Simulation summary

crystal; symmetry; system; method; remark; result
hafnium tritelluride; P2_1/m; Zr_Hf, 1 in 8; rVV10; -; electronic density of states near the Fermi level (within about 0.4 eV) 0.359 states/eV per atom
Fe5Pt4Ni7; Pmmm; -; AM05; -; "electronic density of states near the Fermi level (within about 0.4 eV) 0.946 states/eV per atom; spin polarisation of the electronic states near the Fermi level -53.36 %; max. atomic spin moment m_s 3.000 μ_B"
Nb3V4Sn2; P-3m1; neutral Nb_V (next to 1 V), 36-atom cell; DFT-PBEsol; -; "electronic density of states near the Fermi level (within about 0.4 eV) 1.027 states/eV per atom; spin polarisation of the electronic states near the Fermi level -1.54 %; net magnetic moment of the simulation cell (spin only) 1.27 μ_B; max. atomic spin moment m_s 0.201 μ_B"
NbCr; Pm-3m; neutral Cr_Nb, 32-atom cell; r2SCAN-L; -; electronic density of states near the Fermi level (within about 0.4 eV) 1.048 states/eV per atom
Mn6Rh5Pd; Cmmm; -; DFT-r2SCAN; -; "electronic density of states near the Fermi level (within about 0.4 eV) 0.702 states/eV per atom; spin polarisation of the electronic states near the Fermi level 57.31 %; Voigt–Reuss–Hill shear modulus 83.26 GPa; Young's modulus (Voigt–Reuss–Hill average) 214.4 GPa; max. atomic spin moment m_s 3.905 μ_B; ν (Hill average) 0.288"
ordered Ta2.5Nb0.5Rh; P-4m2; neutral Va_Ta (site 1 of 2), 32-atom cell; DFT-PBEsol; -; electronic density of states near the Fermi level (within about 0.4 eV) 0.772 states/eV per atom
UMoB4; Cmmm; -; DFT-r2SCAN; -; electronic density of states near the Fermi level (within about 0.4 eV) 0.517 states/eV per atom
WPt5; R32; -; DFT (LDA); -; electronic density of states near the Fermi level (within about 0.4 eV) 0.879 states/eV per atom
Zr4IrGa; P4/mcc; neutral Va_Ga, 24-atom cell; optPBE-vdW; -; electronic density of states near the Fermi level (within about 0.4 eV) 1.251 states/eV per atom
ordered HfSe1.5Te0.5; C2/m; neutral O_i, 24-atom cell; DFT (LDA); -; electronic density of states near the Fermi level (within about 0.4 eV) 0.131 states/eV per atom
Hf2GaC; Cmcm; -; DFT-r2SCAN; -; electronic density of states near the Fermi level (within about 0.4 eV) 0.289 states/eV per atom
La5GaSe4; I4/m; -; DFT-HSE06; -; electronic density of states near the Fermi level (within about 0.4 eV) 0.343 states/eV per atom
yttrium tetraboride; P4/mbm; N_B (site 1 of 3), 1 in 32; DFT-PBEsol; -; electronic density of states near the Fermi level (within about 0.4 eV) 0.130 states/eV per atom
ScCoTiSi2; C2/m; neutral Sc-on-Ti antisite, 30-atom cell; vdW-DF3-opt2; -; electronic density of states near the Fermi level (within about 0.4 eV) 0.661 states/eV per atom
Sc3Rh2PdGa3; P31m; neutral Ga_Rh, 27-atom cell; DFT-PBEsol; -; electronic density of states near the Fermi level (within about 0.4 eV) 0.607 states/eV per atom
Ta3Mo8; C2/m; W_Ta (site 2 of 2), 1 in 9; r2SCAN+rVV10; -; electronic density of states near the Fermi level (within about 0.4 eV) 0.463 states/eV per atom
yttrium disilicide; P6/mmm; -; DFT-r2SCAN; -; electronic density of states near the Fermi level (within about 0.4 eV) 0.511 states/eV per atom
WMo5Al2; P-4m2; neutral Mo vacancy (site 1 of 2), 32-atom cell; DFT-r2SCAN; -; electronic density of states near the Fermi level (within about 0.4 eV) 0.494 states/eV per atom
Ti3V3C5N; P4/mmm; neutral Va_C (site 1 of 3), 48-atom cell; r2SCAN+D3(BJ)-ATM; doubtful; "electronic density of states near the Fermi level (within about 0.4 eV) 0.427 states/eV per atom; spin polarisation of the electronic states near the Fermi level 1.46 %; net magnetic moment of the simulation cell (spin only) 0.556 μ_B; max. atomic spin moment m_s 0.939 μ_B"
LaTiSnO6; I-4; -; DFT (LDA); -; electronic density of states near the Fermi level (within about 0.4 eV) 0.623 states/eV per atom
CoAg; P-3m1; Fe_Co (3-fold site), 25% Fe; DFT (LDA); -; "electronic density of states near the Fermi level (within about 0.4 eV) 1.083 states/eV per atom; spin polarisation of the electronic states near the Fermi level -64.79 %; net magnetic moment of the simulation cell (spin only) 7.668 μ_B; max. atomic spin moment m_s 2.557 μ_B"
Y5ScSb6; C2/m; -; BEEF-vdW; -; electronic density of states near the Fermi level (within about 0.4 eV) 0.159 states/eV per atom
WPd3Au; Cm; -; DFT-r2SCAN; -; "electronic density of states near the Fermi level (within about 0.4 eV) 0.444 states/eV per atom; energy relative to the composition-weighted average of WPd4 and WAu4 in their I4/m forms -87.58 meV per atom"
ZrNbSn; I4/mmm; -; optB88-vdW; -; electronic density of states near the Fermi level (within about 0.4 eV) 0.596 states/eV per atom